Simulation summary

With DFT-r2SCAN, we obtain for Ag7Pd5Ba in Imm2 a colour parameter L* of 77, a CIELAB a* (+ red, − green) of 1, a CIELAB b* of 4 and a C* of 4.
With DFT-r2SCAN, we obtain for CdRh4Gd in F-43m a Re(ε) at 633 nm of -11 and an imaginary part of the relative permittivity at 633 nm of 24.
With DFT-r2SCAN, we obtain for InCo6Sc12 in Im-3 a d(log moment)/d(log volume) of 4.54 and a modulus of hydrostatic compression of 73.6 GPa.
Calculations on Y2N in P-3m1 with r2SCAN+rVV10 yield a reflectance at 450 nm of 22 %, a reflectance at 550 nm of 23 %, a reflectance at 633 nm of 32 % and a reflectance at 650 nm of 39 %.
With r2SCAN+U, we obtain for PuFeK2O6 in Fm-3m a m_e* (DOS) of 8.0 m_e, a N_C (300 K) of 5.7e+20 cm⁻³, a splitting between the lowest CB and the next like-spin CB of 0.00 eV, a spin splitting between the conduction band edges of 0.03 eV, a hole effective mass of 2.9 m_e and an effective hole mass for density of states calculations of 8.6 m_e.
With DFT-r2SCAN, we obtain for BaGd2Sc2O7 in P42/mnm a m_h* (ab plane) of 5.5 m_e and an effective hole mass along the crystallographic c axis of 4.0 m_e.
With DFT-HSE06, we obtain for Rb2NbI5Cl in I4mm a calculated minimum vertical gap between the valence and conduction bands of 1.52 eV.
With DFT-r2SCAN, we obtain for Ga4PdLa5 in P4/mmm a bulk elastic modulus of 58 GPa.
Calculations on Hf3Zr2In3 in Pmmm with DFT-r2SCAN yield a hyperbolic window width of 0.00 eV and an interband ε_2 averaged over 800–2500 nm of 43.
Calculations on PbNa3Cl6 in R-3 with r2SCAN+rVV10 yield a number of electrons in occupied 6s states per Pb atom of 1.6, a normalized first moment of the occupied Pb 6s projected density of states about the VBM of -6.83 eV, a number of electrons in occupied 6p states per Pb atom of 1.4, a number of electrons in occupied 3p states per Cl atom of 5.6 and a normalized first moment of the occupied Cl 3p projected density of states about the VBM of -1.96 eV.
Calculations on ScMg2Zr in P4mm with DFT-r2SCAN yield a bare Drude plasma energy of 3.31 eV, a lowest principal unscreened plasma frequency of 1.94 eV, an energy of the lowest-lying plasmon of 13.16 eV, a plasmonic quality factor −ε_1/ε_2 at 633 nm of 0.20, a solar absorptivity of the opaque material of 37 % and a visible transmittance T_vis at a film thickness of 10 nm of 19 %.
With DFT-r2SCAN, we obtain for behierite (tantalum borate) a formation energy of -2.93 eV atom⁻¹.
Calculations on the 119Sn Mössbauer resonance in SnIrTa in F-43m with DFT-r2SCAN yield a Sn Mössbauer isomer shift with respect to CaSnO3 or SnO2 of 1.30 mm/s and a QS(Sn) of 0.00 mm/s.
Calculations on RhLa4Ge3 in Pmm2 with DFT-r2SCAN yield a number of electrons in occupied 5d states per La atom of 2.1, a La 5d-band center vs. E_F (occupied states) of -1.94 eV, a number of electrons in occupied 4f states per La atom of 0.2, a La 4f-band center vs. E_F (occupied states) of -1.61 eV, a number of electrons in occupied 4d states per Rh atom of 8.3 and a Rh 4d-band center vs. E_F (occupied states) of -2.59 eV.
Calculations on yttrium monocarbide in C2/m with r2SCAN+rVV10 yield a ⟨V_Bader⟩(Y) of 21.3 Å3 and a ⟨V_Bader⟩(C) of 13.9 Å3.
Calculations on Zn9La2Ca in R-3m with DFT-r2SCAN yield a density of states at the Fermi energy of 0.53 per eV per atom.
With DFT-r2SCAN, we obtain for SnZn8Au6 in R-3 an EFG tensor eigenvalue V_zz for Sn of 15.7 ×10²¹ V/m² and a Sn-site field-gradient asymmetry parameter of 0.00.
With DFT-r2SCAN, we obtain for ZrPd6Sb in P4/mmm a reflectance dip wavelength of 660 nm and a reflectivity at the dip wavelength of 54 %.
Calculations on TiGa2I8 in C2/m with r2SCAN+U+rVV10 yield a MFA critical temperature T_c of 27 K and a T_CW of -27 K.
With r2SCAN+U, we obtain for YbUB2O6 in R-3 a ⟨V_Bader⟩(Yb) of 13.4 Å3, a ⟨V_Bader⟩(U) of 18.2 Å3, a ⟨V_Bader⟩(B) of 1.6 Å3 and a ⟨V_Bader⟩(O) of 15.1 Å3.
Calculations on Rh2Hf in Pnma with DFT-r2SCAN yield a ⟨V_Bader⟩(Hf) of 12.1 Å3 and a ⟨V_Bader⟩(Rh) of 17.7 Å3.
Calculations on Ni3TeO6 in R3 with r2SCAN+U yield an in-plane (ab) electron effective mass of 0.42 m_e and an electron mass parallel to the c-axis of 0.38 m_e.
With r2SCAN+rVV10, we obtain for AgBCl4 in P-42c an electron effective mass m* of 0.47 m_e.
Calculations on Mn7Hf4Ge6 in Im-3m with DFT-r2SCAN yield an abs(C_Q) for Ge of 15.9 MHz and a frequency of the uppermost Ge NQR line of 2.65 MHz.
With DFT-r2SCAN, we obtain for CsNdSe2O6 in C2/c a number of electrons in occupied 2p states per O atom of 4.9 and a normalized first moment of the occupied O 2p projected density of states about the VBM of -2.35 eV.
With DFT-r2SCAN, we obtain for GaLi2BO4 in I-4 a ⟨V_Bader⟩(Li) of 3.0 Å3, a ⟨V_Bader⟩(Ga) of 8.6 Å3, a ⟨V_Bader⟩(B) of 1.2 Å3 and a ⟨V_Bader⟩(O) of 13.8 Å3.
Calculations on Bi2Ge2S5 in P-3m1 with r2SCAN+rVV10 yield an abs(C_Q) for Ge of 0.767 MHz and a frequency of the uppermost Ge NQR line of 0.128 MHz.
With r2SCAN + spin-orbit coupling, we obtain for K2GeTe4 in P2_1/c a spin splitting of the valence band of 0.00 meV, a valence-band spin-splitting strength α_v of 0.00 eV Å, a spin-orbit-induced spin splitting in the conduction band of 0.00 meV and a conduction-band spin-splitting coefficient α of 0.00 eV Å.
Calculations on ScPt6In in P4/mmm with DFT-r2SCAN yield a bulk elastic modulus of 219 GPa.
Calculations on Co3Mn3Nb2O16 in P1 with r2SCAN+U yield a bulk-to-shear modulus ratio of 1.91, a longitudinal sound velocity v_L of 6.77 km/s, a speed of sound (transverse waves) of 3.76 km/s, a v_m of 4.18 km/s, a T_Debye of 567 K and a minimal lattice thermal conductivity (k_min) of 1.6 W/(m·K).
Calculations on ThAlCsTe4 in P2_1/m with r2SCAN+rVV10 yield a number of electrons in occupied 5p states per Cs atom of 6.0, a normalized first moment of the occupied Cs 5p projected density of states about the VBM of -8.69 eV, a number of electrons in occupied 3p states per Al atom of 1.9, a number of electrons in occupied 6d states per Th atom of 2.3, a number of electrons in occupied 5f states per Th atom of 0.6 and a normalized first moment of the occupied Th 5f projected density of states about the VBM of -1.45 eV.
With DFT-r2SCAN, we obtain for PdMg3Sc3Ge2 in P-62m an interband part of Im ε(ω) at a photon energy of 0.5 eV of 21, an interband part of Im ε(ω) at a photon energy of 0.75 eV of 34, an interband part of Im ε(ω) at a photon energy of 1 eV of 34, an interband part of Im ε(ω) at a photon energy of 1.25 eV of 22, an interband part of Im ε(ω) at a photon energy of 1.5 eV of 23 and an interband part of Im ε(ω) at a photon energy of 2 eV of 18.